Computed values

Q: What does DFT-PBE give for trigonal Ge2SbAuTe5 (P3m1)?
A: The lowest zone-center optical phonon frequency (negative if imaginary) is -40.35 cm^-1.

Task: estimate the DFT-PBEsol result for InGaS2 (Pmn21).
Answer: lowest zone-center optical phonon frequency (negative if imaginary) 51.67 cm^-1

Q: What does DFT-PBE give for rhombohedral KGdOSe (R3m)?
A: The lowest zone-center optical phonon frequency (negative if imaginary) is 86.75 cm^-1.

Q: What does DFT-PBE give for monoclinic ZnSiO3 (C2/m)?
A: The lowest zone-center optical phonon frequency (negative if imaginary) is 104.6 cm^-1 and the orientationally averaged electronic relative permittivity εr,∞ is 3.751.

Q: What does MACE-MPA-0 (machine-learned potential) give for orthorhombic Zr2PbSi (Pmn21)?
A: The lowest zone-center optical phonon frequency (negative if imaginary) is 62.33 cm^-1.

Q: What does PET-MAD-S 1.6 (machine-learned potential) give for monoclinic HfMoO5 (Cm)?
A: The lowest zone-center optical phonon frequency (negative if imaginary) is -129.2 cm^-1.

Q: What does PET-MAD-S 1.6 (machine-learned potential) give for orthorhombic HfTa2C3 (Immm)?
A: The lowest zone-center optical phonon frequency (negative if imaginary) is 98.13 cm^-1.

Task: estimate the DFT-PBEsol result for tetragonal RuCuAl4 (P4/mmm).
Answer: lowest zone-center optical phonon frequency (negative if imaginary) 128.2 cm^-1

Task: estimate the DFT-PBE result for tetragonal TiBrCl (P4/nmm).
Answer: lowest zone-center optical phonon frequency (negative if imaginary) -27.05 cm^-1

Task: estimate the PET-OMAD-S+D3(BJ) (machine-learned potential) result for W3S4Se2 (Cm).
Answer: lowest zone-center optical phonon frequency (negative if imaginary) 102.4 cm^-1

Q: What does MACE-MPA-0 (machine-learned potential) give for monoclinic CoPtSi2 (P21)?
A: The lowest zone-center optical phonon frequency (negative if imaginary) is 80.21 cm^-1.

Task: estimate the DFT-PBEsol result for trigonal InGaNAs (P3m1).
Answer: lowest zone-center optical phonon frequency (negative if imaginary) 67.47 cm^-1